Simulation summary

Q: What does HSE06 on r²SCAN geometries give for an In atom (bonded to 6 O at 2.09 to 2.34 Å) in amorphous InGaZnO4 (cooled at 270 K/ps) (defect-free, quenched sample 6) (remark: such values missed their lab check, which had only other elements; a learned potential made the glass)?
A: The C_Q(¹¹⁵In) is 275 MHz.